Simulation summary

1. polar orthorhombic (Pca21) ZrO2 with Ga on 6.25% of the cation sites and Nb on 6.25% of the cation sites, stress-free, one quasi-random Zr28Ga2Nb2O64 cell, uniform polarization reversal with oxygen crossing the cation planes, through Pbcm: DFT-LDA (remark: not checked against measurements) polarization switching barrier 119.5 meV per formula unit, energy of the switched state relative to the initial state, with the dopant sites unchanged 3.6 meV per formula unit, Ps = ΔP/2 along the c axis 70.8 μC/cm²
2. gaseous RhCp(vtms)(CO), vtms: vinyltrimethylsilane: ωB97M-V//PBE0-D3(BJ) ground-state spin multiplicity 1
3. amorphous InGaZnO4, 11 O atoms (those within 4 Å of the defect) at interstitial H (charge -1; as H on metal; nearest metals Zn at 1.6 Å, Ga at 1.7 Å, Zn at 3.0 Å, Zn at 3.2 Å and Ga at 3.3 Å): r²SCAN (remark: not checked against measurements; a learned potential made the glass; usually not the lowest form at this charge; without the cell's charged background, about 0.2 eV higher per unit of positive charge) average initial-state O 1s core-level binding energy shift relative to the same atoms in the defect-free structure -0.12 eV
4. gas-phase silylation Si(CH3)3(N(CH3)2) + SiH4 → CH3N(CH3)Si(CH3)2SiH3 + CH4: ωB97M-V//ωB97X-D3(BJ) (remark: not checked against measurements) heat of reaction ΔH at 298 K 12.5 kJ/mol, ΔG_rxn (100 °C, 1 bar) 11.1 kJ/mol, ΔG_rxn (200 °C, 1 bar) 11.0 kJ/mol, ΔG_rxn (300 °C, 1 bar) 11.0 kJ/mol, ΔG_rxn (400 °C, 1 bar) 11.1 kJ/mol